Computed values

Q: What does r2SCAN molecular dynamics give for one impact of a neutral 25 eV Ar atom on β-Si3N4(0001) surface with 6.0 OH/nm² and 6.0 NH/nm² (along the surface normal, aiming point 0.1 Å from the uppermost Si atom, trajectory missing O 1.2 Å above the top by 0.96 Å and H 1.1 Å above the top by 1.84 Å, 0 K slab) (remark: the total energy wasn't well conserved; one trajectory, not a mean)?
A: The max. recoil KE of any Si slab atom is 2.24 eV, the max. recoil KE of any N slab atom is 1.23 eV, the max. recoil KE of any H slab atom is 1.41 eV and the max. recoil KE of any O slab atom is 7.26 eV.